Calculated properties

Compound, Case, Theory, E_form [eV]
antifluorite magnesium silicide, "neutral silicon interstitial (Si_i), 24-atom cell, Si-rich", PET-OMat-S (machine-learned potential), 1.94